| formula | system | method | QTAIM charge of the K atom with the defect in the +1 charge state [e] | QTAIM charge of the K atom with the defect in the -1 charge state [e] | QTAIM charge of the K atom with the defect in the -2 charge state [e] |
|---|---|---|---|---|---|
| CuAu-I AlGaAs₂ | K_Ga, ordered phase of the alloy | r²SCAN | 0.75 | 0.72 | 0.72 |